{"formula": "(001) intermetallic Ir5Rh4 surface", "sg": "Immm, #71", "case": "5.7 Å film", "xc": "rev-vdW-DF2", "remark": "doubtful: it includes the strain energy of another functional's geometry", "surface energy per unit area [J/m^2]": 3.3}
{"formula": "(100) Mn2Zr2CGe2 surface", "sg": "I4/mmm, #139", "case": "9.5 Å film", "xc": "HSE03", "net magnetization [μ_B/atom]": 1.0}
{"formula": "MgSnSi2O6", "sg": "R3", "case": "sheet, 2 layers", "xc": "r2SCAN-L", "remark": "doubtful", "E_vac − E_VBM [eV]": 3.6}
{"formula": "(110) intermetallic MnFe2Ni3 surface", "sg": "Amm2, #38", "case": "4.9 Å film", "xc": "DFT-HSE06", "near-Fermi-level density of states (DOS, window half-width ≈ 0.2 eV) [states/eV per atom]": 0.255, "spin polarization near the Fermi level [%]": -10.80, "largest on-site spin moment [μB]": 4.134}